Computed values

* monoclinic HfO2 (P21/c), interstitial W, net spin 1 μB at charge +3 and 0 μB at charge +2: DD-r²SCAN (remark: the host also self-traps holes; from an extrapolated curve; such barriers missed their lab check, and real ones can be far lower) classical capture barrier from the configuration-coordinate curves (hole capture at charge +2) 2.14 eV